Calculated properties

r2SCAN meta-GGA gives orthorhombic Zn8Ir2Rh (Immm) a zz component of the Rh electric-field-gradient tensor in its principal axis system of 3.17 ×10²¹ V/m² and a rhodium electric field gradient (EFG) asymmetry parameter of 0.78.

r2SCAN+rVV10 gives tetragonal SnSrSb (P4/nmm) a zz component of the Sb electric-field-gradient tensor in its principal axis system of 26.0 ×10²¹ V/m², an antimony electric field gradient (EFG) asymmetry parameter of 0.00, an abs(C_Q) for Sb of 342 MHz and a highest Sb NQR frequency of 103 MHz.

r2SCAN+U predicts that monoclinic V2P2O7 (C2/m) has a zz component of the V electric-field-gradient tensor in its principal axis system of 1.77 ×10²¹ V/m², a vanadium electric field gradient (EFG) asymmetry parameter of 0.03, an abs(C_Q) for V of 2.22 MHz, a highest V NQR frequency of 0.476 MHz, a zz component of the P electric-field-gradient tensor in its principal axis system of 6.55 ×10²¹ V/m² and a phosphorus electric field gradient (EFG) asymmetry parameter of 0.02.

r2SCAN meta-GGA gives YCoNiP2 (I-4m2) a zz component of the Ni electric-field-gradient tensor in its principal axis system of -1.17 ×10²¹ V/m², a nickel electric field gradient (EFG) asymmetry parameter of 0.00, an abs(C_Q) for Ni of 4.60 MHz, a highest Ni NQR frequency of 2.30 MHz, a zz component of the P electric-field-gradient tensor in its principal axis system of 6.30 ×10²¹ V/m² and a phosphorus electric field gradient (EFG) asymmetry parameter of 0.15.

r2SCAN meta-GGA predicts that rhombohedral Ag2CdC2O6 (R-3) has a zz component of the O electric-field-gradient tensor in its principal axis system of 12.2 ×10²¹ V/m², an oxygen electric field gradient (EFG) asymmetry parameter of 0.97, an abs(C_Q) for O of 7.57 MHz and a highest O NQR frequency of 2.01 MHz.

r2SCAN meta-GGA gives rhombohedral Pt3Se2 (R32) a zz component of the Se electric-field-gradient tensor in its principal axis system of 3.67 ×10²¹ V/m² and a selenium electric field gradient (EFG) asymmetry parameter of 0.00.

r2SCAN meta-GGA predicts that tetragonal AgCu4La2Ge3 (P-4m2) has a zz component of the La electric-field-gradient tensor in its principal axis system of 3.89 ×10²¹ V/m², a lanthanum electric field gradient (EFG) asymmetry parameter of 0.89, an abs(C_Q) for La of 19.4 MHz, a highest La NQR frequency of 3.79 MHz, a zz component of the Ag electric-field-gradient tensor in its principal axis system of 11.4 ×10²¹ V/m² and a silver electric field gradient (EFG) asymmetry parameter of 0.00.

r2SCAN meta-GGA predicts that orthorhombic aluminium orthovanadate (Pnc2) has a zz component of the Al electric-field-gradient tensor in its principal axis system of -0.49 ×10²¹ V/m², an aluminum electric field gradient (EFG) asymmetry parameter of 0.64, an abs(C_Q) for Al of 1.74 MHz, a highest Al NQR frequency of 0.488 MHz, a zz component of the V electric-field-gradient tensor in its principal axis system of 6.82 ×10²¹ V/m² and a vanadium electric field gradient (EFG) asymmetry parameter of 0.76.

r2SCAN+rVV10 predicts that triclinic C4N2S6F16As2 (P-1) has a zz component of the As electric-field-gradient tensor in its principal axis system of -1.27 ×10²¹ V/m², an arsenic electric field gradient (EFG) asymmetry parameter of 0.82, an abs(C_Q) for As of 9.57 MHz, a highest As NQR frequency of 5.30 MHz, a zz component of the N electric-field-gradient tensor in its principal axis system of -7.38 ×10²¹ V/m² and a nitrogen electric field gradient (EFG) asymmetry parameter of 0.31.

r2SCAN meta-GGA gives hexagonal InPdCa (P-62m) a zz component of the Ca electric-field-gradient tensor in its principal axis system of -0.73 ×10²¹ V/m², a calcium electric field gradient (EFG) asymmetry parameter of 0.49, an abs(C_Q) for Ca of 0.716 MHz, a highest Ca NQR frequency of 0.150 MHz, a zz component of the In electric-field-gradient tensor in its principal axis system of -2.02 ×10²¹ V/m² and an indium electric field gradient (EFG) asymmetry parameter of 0.19.

r2SCAN meta-GGA gives tetragonal Sn4Pd3MnLa2 (P-4m2) a zz component of the La electric-field-gradient tensor in its principal axis system of 4.98 ×10²¹ V/m², a lanthanum electric field gradient (EFG) asymmetry parameter of 0.05, an abs(C_Q) for La of 24.8 MHz, a highest La NQR frequency of 5.32 MHz, a zz component of the Mn electric-field-gradient tensor in its principal axis system of -1.01 ×10²¹ V/m² and a manganese electric field gradient (EFG) asymmetry parameter of 0.00.

r2SCAN+rVV10 predicts that cubic Bi4La3Ca (Pm-3m) has a zz component of the Ca electric-field-gradient tensor in its principal axis system of 0.00 ×10²¹ V/m², a zz component of the La electric-field-gradient tensor in its principal axis system of -0.43 ×10²¹ V/m², a lanthanum electric field gradient (EFG) asymmetry parameter of 0.00, an abs(C_Q) for La of 2.15 MHz and a highest La NQR frequency of 0.461 MHz.

r2SCAN+U predicts that orthorhombic Pt3CuO6 (Cmmm) has a zz component of the Cu electric-field-gradient tensor in its principal axis system of -18.6 ×10²¹ V/m², a copper electric field gradient (EFG) asymmetry parameter of 0.13, an abs(C_Q) for Cu of 99.0 MHz and a highest Cu NQR frequency of 49.6 MHz.

r2SCAN+U gives rhombohedral SnHfMn2O6 (R3) a zz component of the Hf electric-field-gradient tensor in its principal axis system of 3.51 ×10²¹ V/m², a hafnium electric field gradient (EFG) asymmetry parameter of 0.00, an abs(C_Q) for Hf of 286 MHz, a highest Hf NQR frequency of 61.3 MHz, a zz component of the Sn electric-field-gradient tensor in its principal axis system of 1.35 ×10²¹ V/m² and a tin electric field gradient (EFG) asymmetry parameter of 0.00.

r2SCAN meta-GGA gives hexagonal Bi2ZnZr3Hf3 (P-62m) a zz component of the Bi electric-field-gradient tensor in its principal axis system of 5.89 ×10²¹ V/m², a bismuth electric field gradient (EFG) asymmetry parameter of 0.00, an abs(C_Q) for Bi of 60.1 MHz and a highest Bi NQR frequency of 10.0 MHz.

r2SCAN meta-GGA predicts that Co5RuGa6 (Cmmm) has a zz component of the Ru electric-field-gradient tensor in its principal axis system of -1.14 ×10²¹ V/m², a ruthenium electric field gradient (EFG) asymmetry parameter of 0.00, an abs(C_Q) for Ru of 12.7 MHz and a highest Ru NQR frequency of 3.80 MHz.